[r2SCAN+rVV10] a-Al0.78Hf0.12Sr0.1O1.51 (remark: a learned potential made the glass): c_v (harmonic, 100 K) = 0.191 kJ/(kg K), c_v (harmonic, 150 K) = 0.309 kJ/(kg K), c_v (harmonic, 200 K) = 0.411 kJ/(kg K), c_v (harmonic, 250 K) = 0.494 kJ/(kg K), c_v (harmonic, 300 K) = 0.559 kJ/(kg K), c_v (harmonic, 400 K) = 0.648 kJ/(kg K)
[r2SCAN+rVV10] a-Y0.86La0.08Al0.06O1.5 (remark: a learned potential made the glass): c_v (harmonic, 500 K) = 0.506 kJ/(kg K), c_v (harmonic, 600 K) = 0.519 kJ/(kg K)
[r2SCAN+rVV10] a-As28In12Se60 (remark: a learned potential made the glass): c_v (harmonic, 500 K) = 0.299 kJ/(kg K), c_v (harmonic, 600 K) = 0.300 kJ/(kg K)
[r2SCAN+rVV10] a-SiAlOxNy (Si:Al = 93:7, O:N = 52:48) (remark: a learned potential made the glass; this method failed its lab check; its conductivities tend to be low): κ_AF(300 K) = 1.12 W/m·K, thermal diffusivity at 300 K = 0.578 mm²/s